Calculated properties

At the PET-OMat-S (machine-learned potential) level, Co2RuSi2 [R3m] shows an elastic stiffness constant C44 of 56.14 GPa, a ν_VRH of 0.371, a v_L (polycrystal) of 6.030 km s⁻¹, a polycrystalline shear wave velocity of 2.728 km s⁻¹ and a Debye temperature from elastic wave velocities of 402.6 K.